Calculated properties

Within PBE+D3(BJ), ZrPCl (P3m1) (+2.4% biaxial strain in the (0001) plane) is found to have a frequency of the lowest Γ-point optical mode (negative values denote imaginary frequencies) of 129.0 1/cm.

Within SevenNet-l3i5 (machine-learned potential), rhombohedral NbTaAg2O6 (R-3) is found to have a frequency of the lowest Γ-point optical mode (negative values denote imaginary frequencies) of -126.6 1/cm.